DFT results

- amorphous In-Ga-Zn oxide (In:Ga:Zn = 1:3:6), Zn atom (bonded to 4 O; 3.82 Å from the defect) at interstitial H (charge +1; as a hydroxyl; nearest metals Ga at 2.2 Å, Zn at 2.3 Å, Zn at 2.3 Å, Zn at 2.7 Å and Zn at 2.8 Å): HSE06 on r2SCAN geometries (remark: such values missed their lab check; a learned potential made the glass; includes a lasting rearrangement of the glass) electric quadrupole interaction constant C_Q(⁶⁷Zn) -21.9 MHz
- reaction MoH2Cp2* → MoHCp2* + H* on Mo(110) precovered with 1.1 (Cp) per nm², 1.75 nm² cell: RPBE//rev-vdW-DF2 (remark: an adsorbate's ring lies on the surface, and has nearly left its metal; it may split as it lands) forward activation barrier from the adsorbed reactant 0.14 eV
- amorphous In-Ga oxide (In:Ga = 3:1), O atom (bonded to 3 In at 2.07 to 2.19 Å), defect-free, quenched sample 8: HSE06 on r2SCAN geometries (remark: such values missed their lab check; a learned potential made the glass) ¹⁷O QCC (C_Q) 5.11 MHz
- gaseous MgCp(NEt2), name: (cyclopentadienyl)(diethylamido)magnesium: ωB97M-V//ωB97X-D3(BJ) cation relaxation energy (E_relaxed − E_neutral geometry) -0.23 eV
- wurtzite-structure AlN with 6.25% anion-site occupancy by oxygen and 2.08% charge-compensating metal-site vacancies, (0001) film at -1% biaxial strain, Al47N45O3 cell: r2SCAN+rVV10 average AIM (Bader) charge of Al 2.50 e
- bare Rh(111), ordered monolayer of the sulfonic acid C18H38O3S (R-SO3H → RSO3* + ½ H2, R = octadecyl): r2SCAN+rVV10 on rev-vdW-DF2 geometries (remark: this kind of calculation missed its lab check) energetically most favorable coverage on a per-molecule basis (out of 3.22, 4.02 and 4.6) 4.02 molecules/nm²
- zero-bias MIM junction of FE Hf₀.₅Zr₀.₅O₂(111) (Pca2_1) with Ru(0001) on both sides, 6 cation planes thick, ordered alloy, hcp Ru strained to fit the film, abrupt single-domain model, polarization counted from cubic fluorite, with Sc in place of all the outermost cations and 1/2 O removed for each outermost cation at its top interface, polarized toward the top interface: LDA on r2SCAN+rVV10 geometries (remark: not checked against measurements) internal electric field along the film normal (positive along the polarization) 2.0 MV/cm
- reaction Si₃H₈* → SiH₃SiHSiH₃* + H* on Si-terminated CoSi₂(111) precovered with 3.6 CO per nm², 1.12 nm² cell: harmonic transition-state theory on optB88-vdW//rev-vdW-DF2 (remark: the same calculation in rev-vdW-DF2 missed its lab check on clean surfaces' barriers; any barrier to entering the layer is left out) log10 of the unblocked reaction probability per gas-surface encounter at 300 °C (no blocking by the layer) -3.9